Calculations on the (100) Cs2CaI4 surface in I4/mmm, no. 139 (thickness t = 6.0 Å) with HISS (remark: doubtful: it includes the strain energy of another functional's geometry) yield an E_surf of 0.09 J m-2.

With DFT-PBEsol, we obtain for a silicon atom occupying a germanium lattice site (Si_Ge) in Fe6AlGe in P4/mmm, no. 123 (1 out of 4) a substitution energy of -0.63 eV.

Calculations on a neutral Al vacancy in KAlSiO4 in I-4 (28-atom cell) with DFT (r2SCAN) yield an average outward movement of the atoms coordinating the defect site of 0.317 Å and a largest host-atom relaxation distance of 0.490 Å.

Calculations on a (110)-oriented surface of magnesium peroxide (MgO2) in Pa-3, no. 205 (thickness t = 3.4 Å) with DFT-PBEsol yield an electron affinity (EA) of 2.87 eV.

Calculations on Ca3Y3AsP2S3 in Cm with hybrid DFT (HSE06) yield a shear sound speed (polycrystalline) of 3.634 km s⁻¹ and a Θ_D (elastic) of 417.2 K.

With DFT (r2SCAN), we obtain for the (110) Rh2AgSi surface in P4/mmm, no. 123 (thickness t = 6.1 Å) a workfunction of 4.91 eV.

With GFN1-xTB (tight binding), we obtain for SnSi7C8 in Pmm2, no. 25 a Hill-averaged shear modulus G_H of 127.0 GPa, an aggregate Young's modulus Y (VRH) of 314.1 GPa, a Poisson's ratio ν_H in the Hill approximation of 0.236 and a Vickers hardness (empirical model) of 19.18 GPa.

Calculations on the (10-10) Pd2Au3CuSn6 surface in P-3m1, no. 164 (thickness t = 7.2 Å) with DFT (r2SCAN) yield a density of states within about 0.2 eV of the Fermi energy of 0.475 states/eV per atom.

Calculations on the (100) YVO3 surface in Pnma, no. 62 (thickness t = 11.2 Å) with hybrid DFT (HSE06) yield a mean nearest-neighbor separation of 2.007 Å, a slab thickness between the outermost nuclei of 10.18 Å and a min. internuclear distance of 1.862 Å.

With DFT-PBEsol, we obtain for Ta2MoPd in P4/mmm, no. 123 a density of states within about 0.4 eV of the Fermi energy of 0.801 states/eV per atom.

Calculations on MgTiTa in P4/nmm, no. 129 with DFT (r2SCAN) yield a lattice parameter a of 3.290 Å and a cell parameter along the c axis of 10.65 Å.

Calculations on CrCoPt2 in P4/mmm with hybrid DFT (HSE06) (remark: doubtful) yield a bulk modulus K of 150 GPa.